Simulation summary

We ran DFT-PBEsol on a P_As center (site 2 of 5) in monoclinic ordered In0.6Al0.4As (Cm, No. 8) (1-in-15 replacement) and found that its substitution energy E_sub is -0.09 eV.

When a neutral V_Hg center in cubic YHg (Pm-3m, No. 221) (supercell size: 32 atoms, chemical potential limit: Y-rich) is calculated with DFT (r2SCAN), the formation enthalpy is 0.51 eV.